- largely disordered Al3Ru on amorphous ZrO2 with 2 O/nm² between them: DFT-r2SCAN (remark: a learned potential made the glass) work function of the parted electrode 4.552 eV, unrelaxed work of separation 3.463 J/m²
- crystalline Ni3Tc on amorphous HfO2 with 4.5 O/nm² between them: DFT-r2SCAN (remark: a learned potential made the glass) work function of the parted electrode 5.793 eV, unrelaxed work of separation 2.528 J/m²
- Cr on amorphous HfO2: DFT-r2SCAN (remark: a learned potential made the glass) work function of the parted electrode 4.025 eV, unrelaxed work of separation 3.072 J/m²
- amorphous ZrO₂ covered by crystalline NbTiN₂, with 4.5 O/nm² at the interface: DFT-r2SCAN (remark: a learned potential made the glass) work function of the parted electrode 6.069 eV
- amorphous HfSiO₄ covered by largely disordered Sr₃Al, with 2 O/nm² at the interface: DFT-r2SCAN (remark: a learned potential made the glass) work function of the parted electrode 2.621 eV, unrelaxed work of separation 2.470 J/m²
- amorphous HfSiO₄ covered by largely disordered BePb, with 7 O/nm² at the interface: DFT-r2SCAN (remark: a learned potential made the glass) work function of the parted electrode 4.437 eV
- Ta3Re on amorphous Al2O3: DFT-r2SCAN (remark: a learned potential made the glass) work function of the parted electrode 3.933 eV, unrelaxed work of separation 2.983 J/m²
- amorphous ZrO₂ covered by crystalline MoNb, with 4.5 O/nm² at the interface: DFT-r2SCAN (remark: a learned potential made the glass) work function of the parted electrode 5.058 eV, unrelaxed work of separation 3.097 J/m²
- amorphous Al₂O₃ covered by Re₃Ru: DFT-r2SCAN (remark: a learned potential made the glass) work function of the parted electrode 4.444 eV, unrelaxed work of separation 1.946 J/m²
- amorphous ZrO₂ covered by crystalline Ir₃Au: DFT-r2SCAN (remark: a learned potential made the glass) work function of the parted electrode 5.486 eV, unrelaxed work of separation 1.456 J/m²
- amorphous ZrO₂ covered by largely disordered BeHf: DFT-r2SCAN (remark: a learned potential made the glass) work function of the parted electrode 3.700 eV, unrelaxed work of separation 4.646 J/m²
- amorphous ZrO₂ covered by crystalline Mo₃Nb, with 2 O/nm² at the interface: DFT-r2SCAN (remark: a learned potential made the glass) work function of the parted electrode 4.221 eV, unrelaxed work of separation 3.134 J/m²
- amorphous Al₂O₃ covered by W₃Fe: DFT-r2SCAN (remark: a learned potential made the glass) work function of the parted electrode 4.243 eV, unrelaxed work of separation 2.472 J/m²
- amorphous HfO₂ covered by crystalline HfNbN₂, with 2 O/nm² at the interface: DFT-r2SCAN (remark: a learned potential made the glass) work function of the parted electrode 4.972 eV, unrelaxed work of separation 4.302 J/m²
- amorphous Al₂O₃ covered by V: DFT-r2SCAN (remark: a learned potential made the glass) work function of the parted electrode 3.833 eV, unrelaxed work of separation 3.112 J/m²
- amorphous ZrO₂ covered by crystalline TaWC₂, with 7 O/nm² at the interface: DFT-r2SCAN (remark: a learned potential made the glass) work function of the parted electrode 5.478 eV